DFT results

Compound; Space group; System; Functional; Result
Ta4Ru2NiAl9; P4mm; -4.5% biaxial strain in the (001) plane; HSE06; "near-Fermi-level density of states (DOS, window half-width ≈ 0.4 eV) 0.456 states/eV per atom; strain-induced change in total energy 37.64 meV per atom; mean in-plane stress (negative in compression) -9.636 GPa"
PdPtNi2Si4; P1, triclinic; -; PBEsol; near-Fermi-level density of states (DOS, window half-width ≈ 0.4 eV) 0.305 states/eV per atom
ordered VS0.8Se1.2; P3m1, trigonal; -; rMS-RPBEl; near-Fermi-level density of states (DOS, window half-width ≈ 0.4 eV) 0.629 states/eV per atom
BaPbTiNbO6; I4/mmm, tetragonal; at a pressure of 1.5 GPa; vdW-DF3-opt2; near-Fermi-level density of states (DOS, window half-width ≈ 0.4 eV) 0.239 states/eV per atom